Simulation summary

* CH₃O* on Cu(111): rev-vdW-DF2 d_min(O–Cu), adsorbate O to surface Cu 2.02 Å, adsorbate C–H bond length 1.10 Å, adsorbate C–O bond length 1.43 Å